Y2SSe2 (P-6m2), (11-20) surface, 8.8 Å film | DFT-PBE | theoretical bandgap 0.79 eV
HfWN2 (No. 187), O substitutional on N, 1 of 18 replaced | DFT-PBE | substitution energy -0.21 eV
VCo2Al(110) surface (No. 225), thickness t = 8.0 Å | DFT-PBEsol | density of states N(E) averaged over approximately E_F ± 0.2 eV 0.848 states/eV per atom | spin polarisation of the electronic states near the Fermi level 18.84 % | largest on-site spin moment 0.372 μB
SiTe2, sheet | DFT-PBEsol | WF 4.97 eV
AgSbSeTe (P3m1), (11-20) surface, 6.4 Å film | DFT-PBE | mean distance to the closest neighbouring atom 2.677 Å | film thickness (nucleus to nucleus) 4.545 Å | shortest interatomic distance 2.565 Å
TiPtSi2(010) surface (No. 26), thickness t = 13.3 Å | DFT-PBE | density of states N(E) averaged over approximately E_F ± 0.2 eV 0.512 states/eV per atom
ordered Ge0.5Si2.5N4 (No. 6) | DFT-HSE06 | theoretical largest energy gap near the Fermi level 5.521 eV | theoretical HOMO-LUMO gap 5.521 eV
BiSb3Se2Te4 (No. 160), Sn substitutional on Sb (site 3 of 3), x_Sn = 11.1% | PBE+D3(BJ) | unit cell dimension a 4.201 Å | c-axis lattice parameter 58.76 Å | average distance from the dopant site to its 6 nearest neighbors 3.003 Å | per-atom volume change ΔV/V_0 -0.255 %
NaCo5O3F5 (Cm), neutral O vacancy (site 3 of 3), 28-atom cell, from the pure elements | DFT-r2SCAN (remark: not the ground state; doubtful: it includes the strain energy of another functional's geometry) | formation enthalpy 4.24 eV
TiNb3 (Fm-3m) | DFT-PBEsol (remark: doubtful: it includes the strain energy of another functional's geometry) | mixing enthalpy (reference states: Nb and Ti, both in space group Im-3m) 7.523 meV per atom
Hf3S5Se (No. 156), neutral native Se interstitial, supercell of 36 atoms | r2SCAN+D3(BJ) (remark: doubtful: the cell, or its vacuum, may be too small for this result) | largest displacement magnitude among host-lattice atoms 1.161 Å
GaSc3O6 (R-3), neutral Sc-on-Ga antisite, 40-atom cell, from the pure elements | DFT-r2SCAN | formation enthalpy -4.45 eV
Ni2Ag3 (No. 12) | PET-OMat-S (machine-learned potential) (remark: without LO-TO splitting) | top zone-centre optical mode 236 1/cm
PdSeS(100) surface (No. 29), thickness t = 5.8 Å | PET-MAD-S 1.6 (machine-learned potential) | specific surface energy 0.48 J/m^2
fcc titanium | DFT-PBEsol | unit cell dimension a 4.056 Å | ρ_calc 4.764 g/cc | mean distance to the closest neighbouring atom 2.868 Å | shortest interatomic distance 2.868 Å; vs lab value: Ti (fcc, Fm-3m): a = 4.116 Å (film, nanostructure, nanocrystalline, ECR plasma sputtered on NaCl, X-ray and electron diffraction); Ti (α (hcp), P63/mmc): density = 4.54 g/cm³ (293 K)
corundum-type dirhodium trioxide, neutral O vacancy, supercell of 40 atoms | DFT-PBEsol | theoretical HOMO-LUMO gap 0.153 eV
Hf5CN4 (No. 87) | vdW-DF-cx (remark: doubtful: it includes the strain energy of another functional's geometry) | enthalpy of formation -1.98 eV/atom
NaFeAs (sodium iron arsenide), (100) slab, thickness ≈ 8 Å, indices referred to the ordered cell, Sn substituted for the outermost As | revPBE | net spin moment 0.63 μB/atom
In2V2O3S3 (No. 5) | DFT-PBE | unit cell dimension a 10.82 Å | unit-cell parameter b 5.761 Å | c-axis lattice parameter 6.269 Å | lattice angle β of the conventional cell 119.3 deg
TeSe (No. 3), Sb substitutional on Te (next to 2 Se), x_Sb = 16.7% | PBEsol+D4 | theoretical HOMO-LUMO gap 0.000 eV
ordered In0.5Ga0.5Sb0.25P0.75 (No. 42) | SCAN | theoretical bandgap 0.60 eV
MgSnN2 (magnesium tin nitride) (No. 187), O substitutional on N (next to 3 Mg and 2 Sn), 1 of 16 replaced | DFT-PBEsol | substitution energy -3.69 eV
delta-dinickel silicide, neutral Ni vacancy (site 1 of 2), supercell of 24 atoms | optB88-vdW | density of states N(E) averaged over approximately E_F ± 0.4 eV 0.410 states/eV per atom
InGa5Te5Se, ultrathin sheet | DFT-HSE06 (remark: doubtful) | IP 5.74 eV